Calculated properties

formula & symmetry & functional & result \\
\hline
Zr2Ni3 & Fdd2 & r2SCAN meta-GGA & bulk modulus K 157 GPa \\
CsCd$_2$Cl$_5$ & Cmcm & HSE06 hybrid DFT & computed min. direct gap 4.37 eV; computed E$_g$^SOC 4.25 eV \\